optB88-vdW run on Rb2Te5 in C2/m, (110) surface, 6.7 Å film finished: calculated band gap Eg = 1.1 eV